First-principles data

Formula; Symmetry; Theory; Result
monoclinic Cr2Mn3Ca2Ba7O20; C2/m, No. 12; r2SCAN+U; bulk elastic modulus 95 GPa
Mo12Al3Si; Pmmm; r2SCAN meta-GGA; "G-modulus 134 GPa; Young modulus 339 GPa; Poisson coefficient 0.27; theoretical density 8.73 g/cm3; B 242 GPa; A^U 0.17"
rhombohedral Cr3LiCs2F12; R-3m, No. 166; r2SCAN+U; "C11 114 GPa; C12 37.8 GPa; C13 21.2 GPa; C33 78.4 GPa; C44 19.2 GPa; C14 -4.6 GPa"
tetragonal ordered TiFeCoIn0.5Al0.5; P-4m2, No. 115; r2SCAN meta-GGA; "average Bader volume of Ti 9.9 Å^3; average Bader volume of Fe 15.6 Å^3; average Bader volume of Co 16.1 Å^3; average Bader volume of In 16.9 Å^3; average Bader volume of Al 7.6 Å^3"